1. Sr2AlSbO6 in R-3m, no. 166: r2SCAN formation energy -2.74 eV atom⁻¹
2. BaCu2S2 in I4/mmm, no. 139: PBE formation energy -0.94 eV atom⁻¹
3. vacancy-ordered double perovskite cesium tellurium chloride in Fm-3m, no. 225: r²SCAN+rVV10 formation energy -1.61 eV atom⁻¹
4. Ra2ThTiO6 in Fm-3m: r²SCANh formation energy -3.44 eV atom⁻¹
5. SrSnI4 in C2/m, no. 12: r²SCAN+rVV10 formation energy -1.22 eV atom⁻¹
6. ErCrO4 in I41/amd: PBE formation energy -2.65 eV atom⁻¹
7. Li5Zn6Sc3S13 in P3m1, no. 156: r2SCAN formation energy -1.48 eV atom⁻¹
8. TiMnFeAl in F-43m, no. 216: r2SCAN formation energy -0.31 eV atom⁻¹